Calculated properties

Within PBEsol, a neutral He interstitial defect in orthorhombic Au2Mn (space group Pnma) (gold-rich, 24 atoms/cell) is found to have a ΔEf of 3.18 eV. Within PET-MAD-S 1.6 (machine-learned potential), a neutral Sn vacancy (site 5 of 5) in Sn5Ge3Si4 (space group P3m1) (36-atom cell, from the pure elements) (remark: doubtful: a label or description may not fit the structure that was computed) is found to have a ΔEf of 0.18 eV. A neutral missing Sb atom in tetragonal Zr2Sb (space group I4/mmm) (zirconium-rich, 30 atoms/cell) was studied in PBEsol, where its ΔEf equals 2.28 eV. Within PBEsol, a neutral Ga-on-P antisite (site 1 of 6) in trigonal GaIn5P6 (space group P3m1) (36-atom cell, μi = μi(pure element)) is found to have a ΔEf of 2.11 eV. Within r2SCAN, a neutral missing In atom (10-fold site) in monoclinic In2AgAu6Sb (space group Cm) (30-atom cell, μi = μi(pure element)) is found to have a ΔEf of 1.08 eV. A neutral missing Nb atom (next to 12 Co, 1 Mo and 3 Nb) in trigonal Co8MoNb3 (space group P3m1) (36-atom cell, μi = μi(pure element)) was studied in r2SCAN+rVV10 (remark: doubtful: it includes the strain energy of another functional's geometry), where its ΔEf equals 2.76 eV. Within HSE06, a neutral Y vacancy in YCoSb2 (space group P4/nmm) (32-atom cell, from the pure elements) (remark: doubtful: it includes the strain energy of another functional's geometry) is found to have a ΔEf of 3.28 eV. Within TPSS, a neutral Cu interstitial in WO3 (space group P-421m) (32-atom cell, W-rich) (remark: doubtful: it includes the strain energy of another functional's geometry) is found to have a ΔEf of 1.51 eV. A neutral missing Ni atom (5-fold site) in tetragonal Zn5Ni3La2 (space group P-4m2) (30-atom cell, μi = μi(pure element)) was studied in r2SCAN, where its ΔEf equals 0.74 eV. A neutral missing P atom (3-fold site) in trigonal PdMnP (space group P31m) (27-atom cell, μi = μi(pure element)) was studied in BLYP (remark: doubtful: it includes the strain energy of another functional's geometry), where its ΔEf equals 1.30 eV. Within r2SCAN, a neutral Pd vacancy in Y2PdGa (space group P21/m) (32-atom cell, from the pure elements) is found to have a ΔEf of 2.41 eV. A neutral missing Sn atom (next to 2 Au, 3 Cu, 1 In and 3 Sn) in monoclinic Sn6InCu3Au2 (space group Cm) (36-atom cell, μi = μi(pure element)) was studied in r2SCAN, where its ΔEf equals 0.13 eV. Within SOGGA, a neutral Te-on-S antisite in tetragonal Cd2STe (space group I-42d) (40-atom cell, μi = μi(pure element)) (remark: doubtful: it includes the strain energy of another functional's geometry) is found to have a ΔEf of 0.36 eV. A neutral Sn-on-In antisite in trigonal Sn2InAg5Au4 (space group P3m1) (48-atom cell, μi = μi(pure element)) was studied in HSE06 (remark: doubtful: it includes the strain energy of another functional's geometry), where its ΔEf equals 0.28 eV. A neutral Nb vacancy (site 1 of 2) in Nb3CN2 (space group R32) (48-atom cell, from the pure elements) was studied in HSE06 (remark: doubtful: it includes the strain energy of another functional's geometry), where its ΔEf equals 3.94 eV. A neutral Ga-on-Se antisite in TlSe-type GaInSe2 (32-atom cell, μi = μi(pure element)) was studied in PET-OMat-S (machine-learned potential), where its ΔEf equals 2.43 eV.